Computed values

orthorhombic YF₃, nickel substitutional on yttrium
functional: HSE06
remark: this charge state isn't settled
shortest Ni–F bond length, q = +3: 1.73 angstrom
Ni displacement from the ideal lattice site, charge state +3: 0.68 angstrom
shortest Ni–F bond length, q = +2: 1.75 angstrom
Ni displacement from the ideal lattice site, charge state +2: 0.66 angstrom
shortest Ni–F bond length, q = +1: 1.80 angstrom
Ni displacement from the ideal lattice site, charge state +1: 0.64 angstrom